Calculated properties

BaAlPaO$_5$ in #15 by r2SCAN => field gradient Vzz (Ba) 21.0 ×10²¹ V/m², field gradient's asymmetry (Ba) 0.61, quadrupole coupling size (Ba) 120 MHz, highest NQR line (Ba) 63.6 MHz, field gradient Vzz (Al) -0.71 ×10²¹ V/m², field gradient's asymmetry (Al) 0.85